{"formula": "coincidence interface of Al3Sc(111) with two sheets of graphene", "case": "near-coincidence match of 3:16 surface cells, in-plane rotation 30°, misfit accommodated by straining graphene 1.8% and 1.8%", "xc": "rev-vdW-DF2", "remark": "not checked against measurements; an idealized interface", "W_sep for cleavage within the Al3Sc, interfacial Al3Sc layer left on the interface [J m-2]": 2.38}
{"formula": "formation of SiF(OOH)(OSiH3)2 and SiH3(OH) from SiF(OSiH3)3 and H2O2 in aqueous solution", "case": "1 M undissociated species in pure water, implicit solvent only", "xc": "r2SCAN-D4/SMD//B3LYP-D4", "remark": "checked against only a few measurements", "Gibbs free energy change for the reaction at 25 °C [kJ/mol]": 32.2}
{"formula": "bare (110)-oriented molybdenum surface", "case": "surface Mo atom (bonded to H and 10 Mo, and to 3 C of the adsorbate; 0.2 Å above the adsorbate-free surface's top heavy atom) beside reacted Mo(C6H6)2 (split into C12H11Mo (on Mo) and H (on Mo)), adsorbed at a surface density of 0.89 × 10¹⁴ per cm²", "xc": "r2SCAN ΔSCF on r2SCAN+rVV10 geometries", "remark": "its lab check passed, but had no case like this; other products may be lower", "Mo 3d5/2 binding energy (referenced to the Fermi level, calibrated to one measured line) [eV]": 227.95, "XPS chemical shift of Mo 3d5/2 from the substrate component [eV]": 0.05, "initial-state component of the Mo 3d5/2 binding energy shift with respect to the substrate line [eV]": 0.16, "final-state (screening) contribution to the Mo 3d5/2 binding energy shift from the substrate line [eV]": -0.11}
{"formula": "elementary step cyclo[CH(O)CHCH2CH2CHCH]* → 1,3-CHD* + O* over Ir(111)", "case": "chd: 1,3-cyclohexadiene", "xc": "harmonic transition-state theory on r2SCAN+rVV10//rev-vdW-DF2", "remark": "the same calculation in rev-vdW-DF2 missed its lab check on barriers", "log₁₀ of the forward rate constant k_f (s⁻¹) at 200 °C": 1.6, "log₁₀ of the forward rate constant k_f (s⁻¹) at 300 °C": 3.7, "log₁₀ of the forward rate constant k_f (s⁻¹) at 400 °C": 5.2, "log10 of the reverse rate constant in s⁻¹ at 300 °C, per site at unit coverages": -1.9}
{"formula": "amorphous Al2O3 with 7.2 OH per nm²", "case": "reaction O-H* + MoOCl4 → O-MoOCl3* + HCl at a full inhibitor layer of aniline (bound by aniline + OH* → C6H6N* + H2O; 4.5 per nm²), less one molecule per cell,, 1.11 nm² cell", "xc": "HSE06-D3(BJ)//r2SCAN+rVV10", "remark": "not checked against measurements; from a constrained structure, not a true saddle; one patch of a glass that a learned potential made; the slab has a lower form; the true top may be higher", "E_TS relative to the separated reactants [eV]": 0.45, "transition-state energy relative to the adsorbed state [eV]": 1.89, "change in transition-state energy on inhibition, inhibited minus uninhibited, most favourable site on each surface [eV]": 1.83}
{"formula": "the second intermediate in the aqueous cleavage of the Si-N bond of Si(NH2)F2-NHSiH3 (a cluster model of silicon nitride) by HF2⁻", "case": "3 further explicit waters, etchant at 1 mol/L, associative path; at this point: adduct", "xc": "B3LYP-D4/C-PCM", "distance between the central Si and the leaving N [angstrom]": 1.969}
{"formula": "H-passivated Si(100)-2×1 with each dimer atom bonded to one H", "case": "reaction Si-H* + Ru(PhEt)(Et-chd) → Si-Ru(PhEt)(Et-chd·H)* (Ru(PhEt)(Et-chd) = (1-ethyl-1,4-cyclohexadiene)(ethylbenzene)ruthenium), A = 1.18 nm², P = 10 Pa", "xc": "transition-state theory on optB88-vdW//r2SCAN+rVV10", "remark": "r2SCAN+rVV10 missed its lab check on sticking probabilities; a lower path may exist; crowded by its periodic images; the product can fall back, so it assumes a further step that takes 1 s; with estimated vibrations", "log₁₀ of the net reaction rate per surface site (s⁻¹) at 150 °C, side reactions ignored": -11.2, "log₁₀ of the net reaction rate per surface site (s⁻¹) at 250 °C, side reactions ignored": -9.8, "log₁₀ of the net reaction rate per surface site (s⁻¹) at 350 °C, side reactions ignored": -9.3, "log₁₀ of the net reaction rate per surface site (s⁻¹) at 450 °C, side reactions ignored": -10.2}
{"formula": "the reaction RuO(dmpd)* → RuO* + dmpd* on Ru(0001)", "case": "dmpd: 2,4-dimethylpentadienyl", "xc": "rev-vdW-DF2", "remark": "the barrier may be far too high, as the path may not begin at the reactant's lowest pose; an earlier saddle may be higher", "ruthenium-carbon distance in the activated complex (bond being broken) [angstrom]": 3.05, "TS imaginary mode frequency with a frozen slab (absolute value) [cm-1]": 64, "net QTAIM charge on the adsorbate in the transition state [e]": -1.27, "ZPVE correction to the forward barrier height [eV]": -0.06}